Computed values

[r²SCAN with HSE06 band edges] orthorhombic magnesium silicon nitride, point defect H_i, at the allowed chemical potentials that minimize its formation energy: formation energy with Fermi level at valence band top (charge +1) = -0.51 eV, formation energy with Fermi level at valence band top (charge 0) = 3.66 eV, formation energy with Fermi level at valence band top (charge -1) = 6.20 eV
[DFT-r2SCAN] Sc2HfN2 in R-3m, (10-11) surface, ending in Sc over N and Hf: outer atoms move out from slab middle (Sc) = -0.10 Å